Calculated properties

compound	symmetry	method	modulus of elasticity in shear [GPa]	Young's modulus E [GPa]
Na8SnGe7O12	R3, #146	r²SCAN	27	67